Computed values

Ba2SiSb6 (space group C2/c) by r2SCAN → V/N 34.8 Å³ per atom